Calculated properties

a-SiO2 (4.1 OH/nm²), N atom (bonded to 2 C and Al; accepting an H bond from O) of intact adsorbed Al(NMe2)3, coverage 0.69 per nm²; PBEsol ΔSCF on r²SCAN+rVV10 geometries (remark: its lab check passed, but had no case like this; one small patch, and a learned potential made the glass; the surface is metastable, as it has a lower form; at best metastable, as a reacted form is lower); N 1s BE (vs. E_vac of the adsorbate-free surface, one-point calibration to experiment) 404.14 eV
(0001) surface of β-Si3N4 with NH2 and NH coverages of 6.0 and 6.0 nm⁻², N atom (in C7H13HfN2; bonded to 2 H and Hf; donating an H bond to N) of the adsorbed product of the step N-Hf(C5H5)(NMe2)2* + NH3 → N-Hf(C5H5)(NH2)(NMe2)* + HNMe2 (earlier: HfCp(NMe2)3 binds at N-H and loses NMe2 as HNMe2), coverage 0.67 per nm²; HSE06 ΔSCF on r²SCAN+rVV10 geometries (remark: its lab check passed, but had no case like this; the product may have lower forms); N 1s BE (vs. E_vac of the adsorbate-free surface, one-point calibration to experiment) 401.39 eV; ΔEB(N 1s) relative to the substrate line 0.96 eV